crystal; space group; functional; remark; result
NbRhCu4; F-43m, no. 216; r2SCAN meta-GGA; -; "λep 0.126; electron mean free path at 300 K 16.59 nm"
ordered Mg0.25Cd0.25Hg0.5S; Pm, no. 6; HSE06 hybrid DFT; -; calculated energy band gap 1.72 eV
Nb2Ta4Mo3; P-3m1, no. 164; DFT (PBEsol); without LO-TO splitting; maximum zone-center phonon frequency (no LO-TO splitting) 227 cm-1
Rb2KTlCl4; P2/m; r²SCAN+SOC; -; E_form -1.94 eV per atom
Zr4Ga3Si5; Cm, no. 8; PET-OMat-S (machine-learned potential); -; atomic volume 17.5 Å^3/atom
Au5Ni; P4/mmm, no. 123; HSE06 hybrid DFT; -; bulk modulus 153 GPa
Ni4InSn7; P-43m, no. 215; MACE-MPA-0 (machine-learned potential); -; "polycrystalline transverse sound velocity 1.929 km s⁻¹; θD^el 234.4 K"
ordered GaAs0.8P0.2; Imm2, no. 44; DFT (PBEsol); -; bulk modulus 72 GPa
La2TeSeO6F2; P1, no. 1; r2SCAN meta-GGA; -; average distance between Te and its 3 nearest neighbours 1.871 Å
NbGa; P21/m, no. 11; HSE06 hybrid DFT; -; calculated energy band gap 0.00 eV
Ag7Al; Fm-3m, no. 225; EAM (force field); without LO-TO splitting; maximum zone-center phonon frequency (no LO-TO splitting) 229 cm-1
MgCd2ZnTe4; I-4; HISS+SOC; -; calculated smallest valence-to-conduction band gap at the same k-point 2.105 eV